We ran r2SCAN+rVV10 on a Pd atom (bonded to 4 O) of gaseous bis(acetylacetonato)palladium (Pd(acac)2) (gas phase, single molecule) and found that its length of the Pd–O bond is 1.98 angstrom.